Within r2SCAN, monoclinic La₂Rh₆Sb (lanthanum rhodium antimonide) [C2/m] is found to have a ⟨q_Bader⟩(La) of 1.49 e, a ⟨q_Bader⟩(Rh) of -0.52 e and a ⟨q_Bader⟩(Sb) of 0.12 e.